First-principles data

Formula & Symmetry & Method & Result \\
\hline
Rh$_{2}$Cu$_{3}$ & I4/mmm & PET-OMat-S (machine-learned potential) & formation energy 0.1 eV/atom \\
CuGaC$_{4}$N$_{4}$ & P-43m & DFT (LDA) & static dielectric constant 3 \\